First-principles data

| Compound | Space group | System | Functional | Density of electronic states g(E) within roughly 0.4 eV on either side of the Fermi level [states/eV per atom] | Spin polarisation in the vicinity of the Fermi level [%] | Total spin magnetic moment of the cell [μB] | Maximum atom-resolved spin moment [μB] |
|---|---|---|---|---|---|---|---|
| LaMnSi₂ | Cmcm, No. 63 | neutral Mnᵢ, periodic cell with 32 atoms | GGA-PBEsol | 0.599 | -22.04 | 13.45 | 1.709 |